DFT-r2SCAN predicts that Cr5Fe3 [Cmmm] (remark: doubtful: the run may have ended in a false, metastable or unconverged electronic or spin state) has an E_form of 0.19 eV atom⁻¹.

DFT-r2SCAN gives the (001) surface of LaIrIn4 [Pmma] (22.3 Å film) a mean distance to the closest neighbouring atom of 2.834 Å, a separation of the film's two opposite outermost atomic planes of 20.47 Å and a smallest interatomic separation of 2.601 Å.